1. extra O atom at the dangling bond of a C atom bound to three Si atoms near the interface of SiO2 on the (0001) and (000-1) faces of 4H-SiC, at a depth of 1.0 Å in 4H-SiC, measured from interface 2 between its C face (000-1) and SiO2: TASK (remark: one site in one model; a lower structure may be missing; the same calculation in HSE06 missed its lab check) (+1/0) charge transition level above the VBM of 4H-SiC 0.50 eV